DFT results

At the PW91 level, Cd2MgTe3 (P3m1) shows a calculated lowest direct bandgap of 1.086 eV.
Experiment gives Al (Fm-3m) at ambient pressure a C44 of 28 GPa (single crystal, 300 K), a longitudinal speed of sound of 6300 m/s (mean value) and a transverse speed of sound of 3.04 km/s (approximate). Experiment gives Al (fcc, Fm-3m) at ambient pressure a Poisson's ratio of 0.345 and a Debye temperature of 390 K (calorimetric, approximate). At the DFT-PBEsol level, face-centered cubic Al (under 2.5 GPa pressure) shows an elastic stiffness coefficient c44 of 45.03 GPa, a Poisson's ratio (Voigt–Reuss–Hill average) of 0.313, a longitudinal wave velocity of the polycrystalline aggregate of 7.180 km s⁻¹, a speed of sound (shear waves, polycrystal) of 3.743 km s⁻¹ and a θD from the mean sound velocity of 497.9 K.
Experiment gives unstrained MgO (Fm-3m) a band gap of 7.8 eV (direct). According to DFT-PBEsol, periclase (MgO) (ε_biax = -3.6% in the (111) plane, all other strains zero) has a calculated band-gap energy of 5.24 eV.
At the DFT-PBEsol level, CuRu3 (P-6m2) shows a lattice parameter a of 2.673 Å, a c lattice constant of 8.431 Å, a density of 11.67 g/cm³ and an average nearest-neighbor distance ⟨dNN⟩ of 2.598 Å.
When ZnS (F-43m) is measured, the hole mass is 0.59 m_e (zincblende, 300 K). At the DFT-PBE level, zinc-blende ZnS (F-43m) shows a hole effective mass mh* harmonically averaged over directions of 0.364 m₀.
At the PBEsol+SOC level, cubic VC shows a DOS near EF (about ±0.2 eV) of 0.543 states/eV per atom and an average Fermi velocity of 4.807 10⁵ m/s.
At the DFT-PBEsol level, Ga3P2Sb (I-4m2) shows a cell volume per atom of 22.7 Å³ per atom.
In experiments on unstrained CdTe (cubic, F-43m), the density is 5.86 g/cm³. According to DFT-PBEsol, zincblende CdTe (under uniaxial strain of -1.5% in the [001] direction) has a density of 5.818 g/cm³, an average nearest-neighbor distance ⟨dNN⟩ of 2.813 Å, a shortest bond length from Cd to its first coordination sphere of 2.813 Å, a longest Cd–neighbour distance in the first coordination sphere of 2.813 Å and a strain averaged over the two transverse directions of 0.612 %.
At the DFT-PBEsol level, Nowotny–Juza ZnLiN (+1.5% equibiaxial strain in (111)) shows an energy difference ΔE with respect to the unstrained lattice of 3.056 meV atom⁻¹ and a ⟨σ∥⟩ (tension positive) of 3.562 GPa.
According to PET-OMAD-S (machine-learned potential), Al2GaSb2As (I-4m2) has an elastic stiffness coefficient c44 of 38.99 GPa, a Poisson's ratio (Voigt–Reuss–Hill average) of 0.268, a Vickers hardness predicted by an empirical model of 4.499 GPa, a longitudinal wave velocity of the polycrystalline aggregate of 4.534 km s⁻¹, a speed of sound (shear waves, polycrystal) of 2.552 km s⁻¹ and a θD from the mean sound velocity of 282.6 K.
At the DFT (LDA) level, Zr2Li5 (R-3m) shows a cell volume per atom of 18.3 Å³ per atom.
Experimentally, CaF2 (Fm-3m) has a Poisson's ratio of 0.28 (fluorite), a longitudinal speed of sound of 6.667 km/s (fluorite, 298 K, Hill average of single-crystal constants, pulse ultrasonic), a transverse speed of sound of 3.664 km/s (fluorite, 298 K, Hill average of single-crystal constants, pulse ultrasonic) and a Debye temperature of 470 K (fluorite). According to DFT-PBEsol, CaF2 (Fm-3m) has a Poisson's ratio (Voigt–Reuss–Hill average) of 0.291, a longitudinal wave velocity of the polycrystalline aggregate of 6.629 km s⁻¹, a speed of sound (shear waves, polycrystal) of 3.599 km s⁻¹ and a θD from the mean sound velocity of 505.1 K.
At the optB88-vdW level, SnAg2Y (Fm-3m) shows a DOS near EF (about ±0.2 eV) of 0.352 states/eV per atom and an average Fermi velocity of 8.347 10⁵ m/s.
According to PET-OMAD-S (machine-learned potential), CsCl-type AlRh has a Poisson's ratio (Voigt–Reuss–Hill average) of 0.278, a longitudinal wave velocity of the polycrystalline aggregate of 6.257 km s⁻¹, a speed of sound (shear waves, polycrystal) of 3.469 km s⁻¹ and a θD from the mean sound velocity of 488.1 K.
At the DFT-PBEsol level, beta1-Cu3Al (Fm-3m) shows a cell volume per atom of 12.0 Å³ per atom.
According to DFT-PBEsol, Al2CuIr (P4/mmm) has a density of 9.735 g/cm³, an average nearest-neighbor distance ⟨dNN⟩ of 2.580 Å, a lattice parameter a of 4.251 Å, a c lattice constant of 2.924 Å and a mean Ir-site bond distance (CN = 12) of 2.708 Å.
At the PET-OMAD-S (machine-learned potential) level, rhombohedral perovskite NbKO3 shows a Voigt–Reuss–Hill shear modulus of 42.69 GPa, an E_VRH of 114.8 GPa, a maximum zone-centre phonon frequency ω_max of the modelled cell of 874.0 cm-1, a Poisson's ratio (Voigt–Reuss–Hill average) of 0.345, a longitudinal wave velocity of the polycrystalline aggregate of 6.225 km s⁻¹ and a speed of sound (shear waves, polycrystal) of 3.031 km s⁻¹.
According to DFT-PBEsol, Ta2MoC3 (P-3m1) has a density of 12.80 g/cm³, an average nearest-neighbor distance ⟨dNN⟩ of 2.198 Å, a lattice parameter a of 3.118 Å, a c lattice constant of 7.613 Å and a mean Mo-site bond distance (CN = 6) of 2.190 Å.
At the PET-OMAD-S (machine-learned potential) level, Zn4TeO3 (P-43m) shows a bulk modulus K of 103 GPa.
According to PET-OMAD-S (machine-learned potential), NbVC (P3m1) has a lowest zone-center optical phonon frequency (negative if imaginary) of 193.1 cm-1.
At the DFT-r2SCAN level, GeSiO4 (Cmmm) (on the lattice of SnSiO4) shows an effective mass of electrons of 0.24 m₀.
According to DFT-PBE, Rh2LaB2C (I4/mmm) has a cell volume per atom of 13.2 Å³ per atom.
At the PBEsol on HSE06 bands+SOC level, AlBP2 (R3m) (-1.5% equibiaxial strain in (11-20)) (remark: doubtful) shows an average in-plane electron mobility at 300 K (strain plane) of 569.6 cm²/Vs, a directionally averaged hole mobility at 300 K of 421.2 cm²/Vs and a mean μp within the strained plane at T = 300 K of 474.2 cm²/Vs.
According to DFT-r2SCAN, cubic TaC (-0.8% equibiaxial strain in (001)) (remark: without LO-TO splitting) has a highest optical phonon frequency at Γ of 569 cm-1.
In experiments on CdS (phase not stated) at ambient pressure, the electron mass is 0.2 m_e (isotropic). According to DFT-r2SCAN, cubic CdS (F-43m) (under 4 GPa pressure) has an effective mass of electrons of 0.16 m₀.
Measurements on Re (P63/mmc) find a shear modulus of 180 GPa (polycrystal). Measurements on Re (hcp, P63/mmc) find a Young's modulus of 469 GPa (293 K). At the rVV10 level, Re (Fm-3m) shows a DOS near EF (about ±0.2 eV) of 0.883 states/eV per atom, an average Fermi velocity of 7.029 10⁵ m/s, a Voigt–Reuss–Hill shear modulus of 178.1 GPa, an E_VRH of 456.8 GPa, an elastic stiffness coefficient c11 of 529.1 GPa and an elastic stiffness coefficient c12 of 260.7 GPa.
At the DFT-PBEsol level, Ti3YN4 (Pm-3m) shows a cell volume per atom of 10.6 Å³ per atom.
According to DFT-r2SCAN, HfTa2C3 (I4/mmm) has an elastic stiffness coefficient c33 of 679.5 GPa, an elastic stiffness coefficient c44 of 198.5 GPa, an isotropically averaged Drude plasma energy of 6.902 eV, a Drude ħω_p (ab-plane component) of 6.754 eV, a ħω_p,c of 7.188 eV and a ρ × λ (directional average) of 9.239 10⁻¹⁶ Ω m².
At the DFT-PBE level, ordered Sn0.25Si0.75 (P3m1) (+2% equibiaxial strain in (0001)) shows an energy difference ΔE with respect to the unstrained lattice of 8.966 meV atom⁻¹ and a ⟨σ∥⟩ (tension positive) of 2.954 GPa.
At the SCAN level, perovskite CdCsF3 (remark: doubtful) shows a hole effective mass mh* harmonically averaged over directions of 0.948 m₀.
According to PET-OMAD-S (machine-learned potential), AuCu3-type Pt3Y (-1% equibiaxial strain in (001)) has an energy difference ΔE with respect to the unstrained lattice of 2.624 meV atom⁻¹ and a ⟨σ∥⟩ (tension positive) of -2.611 GPa.
According to DFT-PBEsol, TiSiO4 (F-43m) has a bulk modulus K of 116 GPa.